DFT results

Crystal  Symmetry  System  Theory  Remark  Result  measured
CsRbSc2O4  P-6m2  -  r²SCAN  -  V/N 15.4 Å³/atom  -
white tin (Sn)  -  uniaxial strain ε = -2.4% along [100]  HSE12s  without LO-TO splitting  top zone-centre optical mode 135 1/cm  Sn (β-Sn, I41/amd): highest zone-centre phonon 126.6 cm⁻¹ (Γ5 mode, zero-pressure value of fit to pressure data, Raman spectroscopy)